Simulation summary

BaBeLaLiO4 (No. 36) / DFT (PBE) / heat of formation: -2.6 eV per atom
Cr3Cs2O12Th (No. 155) / r2SCAN meta-GGA / magnetization M: 0.0 μ_B/atom
Fe4NaSb12 (No. 204) / DFT (PBE) / density: 7.26 g/cm³ / energy above the convex hull of competing phases: -19 meV per atom / energy of cohesion: 3.19 eV per atom / DOS(E_F): 0.78 per eV per atom
GeIr (No. 36) / r2SCAN meta-GGA / density: 13.67 g/cm³ / energy above the convex hull of competing phases: 57 meV per atom / energy of cohesion: 5.78 eV per atom / DOS(E_F): 0.33 per eV per atom